| compound | symmetry | theory | remark | highest zone-center phonon frequency [cm⁻¹] |
|---|---|---|---|---|
| trigonal ScBSb2 | No. 156 | MACE-MPA-0 (machine-learned potential) | doubtful: it relaxed to a cell whose proportions differ from the given one's by over 8%; without LO-TO splitting | 445 |